Calculated properties

Q: What does PBEsol ΔSCF on r²SCAN+rVV10 geometries give for a surface O atom (bonded to 2 Hf, and to C of the adsorbate; 2.3 Å below the adsorbate-free surface's top heavy atom) beside intact adsorbed CF2 on amorphous HfO2 with 6.7 OH per nm² (coverage 0.84 per nm²) (remark: its lab check passed, but had no case like this; one small patch, and a learned potential made the glass; partly dissociated, with a bond stretched by over 18%; at best metastable, as a reacted form is lower; a bond of the surface opens)?
A: The E$_B$(O 1s) (adsorbate-free surface E$_{vac}$ = 0, calibrated to one experimental line) is 536.20 eV and the ΔBE(O 1s) vs. the substrate peak is 1.69 eV.

Q: What does HSE06-D3(BJ) on r²SCAN+rVV10 geometries give for a parallel bilayer of CdI2-type ZnCl2 on HfS2 midway between AbC AbC and AbC BcA stacking (sites lettered from the bottom, anions in capitals, strained to a common lattice) (remark: not checked against measurements)?
A: The electrostatic potential offset between vacuum plateaus (top minus bottom) is 52.2 mV.

Task: estimate the rev-vdW-DF2//r²SCAN+rVV10 result for the reaction SiH3CH3(g) → SiH2CH3* + H* (dissociative adsorption) at two neighbouring top atoms (bare Si and bare Si) on otherwise H-covered 4H-SiC(0001) (0.98 nm² cell) (remark: not checked against measurements; its electronic state is in doubt).
Answer: E$_{rxn}$ (product vs. separated reactants) -2.97 eV

Q: What does LAK on r²SCAN geometries give for an O atom (bonded to 4 In; 3.19 Å from the defect) at an O vacancy (charge 0; the missing O was bonded to 3 In; nearest metals In at 1.7 Å, In at 1.8 Å, In at 2.1 Å, In at 3.5 Å and In at 3.8 Å) in a-InZnO (In:Zn = 5:1) (remark: such values missed their lab check; a learned potential made the glass; it may ionize in a larger cell)?
A: The C_Q (e²qQ/h) of ¹⁷O is 1.72 MHz.

Task: estimate the r²SCAN+rVV10 result for a surface O atom (bonded to 2 Sn, and to Si of the adsorbate; level with the adsorbate-free surface's top heavy atom) beside reacted SiMe3Cl (split into C3H9Si (on O) and Cl (on Sn)) on bare (110) surface of rutile SnO$_2$ (at a coverage of 0.78/nm²) (remark: other products may be lower).
Answer: O–Sn bond length 2.12 Å and length of the O-Si bond to the adsorbed species 1.71 Å

Q: What does r²SCAN with HSE06 band edges give for a gold-on-barium substitution in rhombohedral BaO$_3$Ti (R3m) (remark: this method missed its lab check on levels)?
A: The E$_{ZPL}$ (hole capture, initial charge 0) is 2.37 eV, the Franck–Condon shift for hole capture at charge 0 is 1.36 eV and the crossing-point barrier for nonradiative multiphonon hole capture by the center in charge state 0 is 0.19 eV.

Task: estimate the DFT-r2SCAN result for an O atom (bonded to 3 Ga; 2.65 Å from the defect) (the higher in coupling of 2 such) at an O vacancy holding one H (charge +1; as H on metal; the missing O was bonded to 3 Ga; nearest metals Ga at 1.9 Å, Ga at 1.9 Å, Ga at 2.2 Å, Ga at 3.2 Å and Ga at 3.4 Å) in Ga$_2$O$_3$ in the amorphous state (remark: such values missed their lab check; a learned potential made the glass).
Answer: C_Q (e²qQ/h) of ¹⁷O 7.20 MHz and asymmetry parameter η of the electric field gradient tensor 0.15

Task: estimate the collision-limit rate theory on ωB97M-V//ωB97X-D3(BJ) result for the homogeneous gas-phase protolytic reaction between Nb(NH$_2$)$_3$Cl$_2$ and NH$_3$ producing Nb(NH$_2$)$_4$Cl and HCl (remark: this method missed its lab check on rates; no saddle was found, and the real rate may be far lower; a second search found a slower path, over a saddle).
Answer: log10 of the upper-bound bimolecular rate constant in cm³/(molecule·s) at 100 °C (high-pressure limit) -18.7, log10 of the upper-bound bimolecular rate constant in cm³/(molecule·s) at 200 °C (high-pressure limit) -16.8, log10 of the upper-bound bimolecular rate constant in cm³/(molecule·s) at 300 °C (high-pressure limit) -15.5 and log10 of the upper-bound bimolecular rate constant in cm³/(molecule·s) at 400 °C (high-pressure limit) -14.6